Computed values

[r²SCAN] SrZnB2O5 (C2), at 600 K: cubic-to-harmonic force ratio in percent at classical thermal displacements = 20, 4ph percentage of the scattering rate of heat-carrying modes = 29, off-diagonal contribution to lattice thermal conductivity in percent = 28
[r²SCAN] monoclinic LiYbP4O12 (C2/c), calculated at 600 K: cubic-to-harmonic force ratio in percent at classical thermal displacements = 18, 4ph percentage of the scattering rate of heat-carrying modes = 21, off-diagonal contribution to lattice thermal conductivity in percent = 40
[r²SCAN+rVV10] rhombohedral SnSe2 (R-3m), calculated at 300 K: cubic-to-harmonic force ratio in percent at classical thermal displacements = 17, 4ph percentage of the scattering rate of heat-carrying modes = 5, off-diagonal contribution to lattice thermal conductivity in percent = 1
[r²SCAN] HfZrC2 (P4/mmm), at 300 K: cubic-to-harmonic force ratio in percent at classical thermal displacements = 9, 4ph percentage of the scattering rate of heat-carrying modes = 4, off-diagonal contribution to lattice thermal conductivity in percent = 0.00